Calculated properties

Task: estimate the DFT (r2SCAN) result for Mg3PCl3 in Pm-3m.
Answer: lowest ω_opt(Γ) (< 0 if imaginary) 100.5 cm-1, mean κ_lat (T = 300 K) 3.770 W/m·K and orientation-averaged phonon thermal conductivity at 300 K for isotopically pure material 3.826 W/m·K